Calculated properties

elementary step cyclo[C(CH₂CH₃)CH₂CH₂CHCHCH]* → cyclo[C(CH₂CH₃)CH₂CHCHCHCH]* + H* on the Ru(101̄5) surface
functional: r²SCAN+rVV10//rev-vdW-DF2
remark: the same calculation in rev-vdW-DF2 missed its lab check
forward barrier E_a,fwd, referenced to the adsorbed reactant: 0.25 eV
saddle-point energy with respect to the gaseous reactant: -3.37 eV